Formula	Symmetry	System	Method	Remark	Result
Mg2Rh	#189	(10-10) surface, 19.4 Å thick layer	HSEsol	-	calculated band gap 0.00 eV
Ba4Sr2Ca3	C2/m	-	r²SCAN	-	a 20.14 Å; length of lattice vector b 4.939 Å; c lattice constant 10.56 Å; mass per unit volume 2.807 g/cm³; mean distance to the closest neighbouring atom 4.075 Å; conventional unit-cell parameter β 108.0 °
Ca2Fe2Ge2N	#12	(010) surface, 9.8 Å thick layer	r²SCAN	-	surface energy σ 1.61 J/m2
RbScO2	-	(110) film, about 10 Å thick (on the ordered crystal's own axes), with Cs for the outermost Rb	GGA-PBEsol	-	E_vac − E_VBM 4.08 eV
SnSi3C2Ge2	Fmm2	-	MACE-MPA-0 (machine-learned potential)	doubtful: it relaxed to a cell whose proportions differ from the given one's by over 8%	K0 93 GPa
TaIrAl	#189	manganese dopant on an iridium site (Mn_Ir) (next to 6 Al, 2 Ir and 3 Ta), 1 out of 9	r²SCAN	-	DOS within ~0.4 eV of EF 0.367 states/eV per atom
ordered Hg0.5Mg0.5Se0.5Te0.5	#160	indium dopant on a mercury site (In_Hg), 1 out of 7	WC	doubtful: it includes the strain energy of another functional's geometry	substitutional energy -0.32 eV
Bi4Se2S	C2/m	-	PBEsol+D3(BJ)	-	DOS within ~0.4 eV of EF 0.159 states/eV per atom
V5Cr	#194	-	LDA	-	DOS within ~0.4 eV of EF 0.756 states/eV per atom
Ti2MoPt	#123	-	r²SCAN	-	calculated band gap 0.00 eV
Ir2Ni	#62	neutral iridium monovacancy (V_Ir) (site 2 of 2), 24-atom simulation cell	r2SCAN+SOC	-	DOS within ~0.4 eV of EF 1.284 states/eV per atom
K3Cd3OCl8	#1	two solute atoms far from each other	TASK	-	net spin magnetic moment per cell 2 μB; maximum local spin moment 0.789 μB